Calculated properties

(V_O + F) near the interface of monolayer WSe2 with an overlying amorphous Al2O3 film, 1.7 Å from interface 1 on the amorphous Al2O3 side
functional: HSE06+D3(BJ)
remark: one site in one model; this method missed its lab check
isotropic part of the 183W hyperfine tensor at the atom with the largest spin, charge state 0: -16.9 MHz

W on Hf's site near the interface of amorphous HfO2 on monolayer WSe2, 1.8 Å into the amorphous HfO2 from interface 1, at a site bonded to 5 O
functional: HSE06+D3(BJ)
remark: one site in one model; this method missed its lab check
isotropic part of the 183W hyperfine tensor at the atom with the largest spin, charge state 0: 19.4 MHz